Computed values

Task: estimate the DFT (r2SCAN) result for the (0001) surface of ScFe6Ge4 (space group R-3m) (ending in Ge over 3 Fe).
Answer: local moment on the iron atoms nearest the surface 2.89 μB

Q: What does DFT (r2SCAN) give for FeMo₃S₄(010) (space group P1̄, #2) (terminated by FeS over S)?
A: The local moment on the iron atoms nearest the surface is 3.23 μB.

Task: estimate the DFT (r2SCAN) result for hcp erbium metal(0001) (terminated by Er over Er) (remark: 4f moments left out).
Answer: local moment on the erbium atoms nearest the surface 0.17 μB

Q: What does DFT (r2SCAN) give for Ti₆In₂O(100) (space group C2/m, #12) (terminated by TiIn over 2 Ti)?
A: The local moment on the titanium atoms nearest the surface is 0.12 μB.

Q: What does r2SCAN+rVV10 give for C₁₆H₂₀Cl₂FeMnN₆O₂(012̄) (space group P1̄, #2) (terminated by HN over half a layer of H, CH and C₃H)?
A: The local moment on the manganese atoms nearest the surface is 4.16 μB.

Task: estimate the r2SCAN+U result for Sr₂La₂Cr₃MoO₁₂(001) (space group C2/m, #12) (terminated by half a layer of Cr over O).
Answer: local moment on the chromium atoms nearest the surface 1.99 μB and local moment on the molybdenum atoms nearest the surface 0.46 μB

Task: estimate the r2SCAN+U result for SrNi₂Fe(PO₄)₃(010) (space group Imma, #74) (terminated by half a layer of O over half a layer of SrPO₂, half a layer of O and NiO₂).
Answer: local moment on the nickel atoms nearest the surface 1.67 μB and local moment on the iron atoms nearest the surface 3.96 μB

Task: estimate the r2SCAN+U result for trirutile Cr₂WO₆(110) (terminated by 3 O over Cr₄W₂O₆).
Answer: local moment on the chromium atoms nearest the surface 2.27 μB

Task: estimate the DFT (r2SCAN) result for HfMnSi(001) (space group Pnma, #62) (terminated by Mn over Si).
Answer: local moment on the manganese atoms nearest the surface 4.07 μB

Q: What does DFT (r2SCAN) give for the (301) surface of CoPd8 (space group I4/mmm) (ending in CoPd8 over CoPd8)?
A: The local moment on the palladium atoms nearest the surface is 0.31 μB and the local moment on the cobalt atoms nearest the surface is 2.41 μB.

Task: estimate the DFT (r2SCAN) result for Sr₂ZnRuO₆(201̄) (space group C2/m, #12) (terminated by half a layer of Zn over SrO₂).
Answer: local moment on the ruthenium atoms nearest the surface 0.89 μB

Task: estimate the DFT (r2SCAN) result for Cu₂MoO₅(101̄) (space group C2/m, #12) (terminated by O over O).
Answer: local moment on the copper atoms nearest the surface 0.61 μB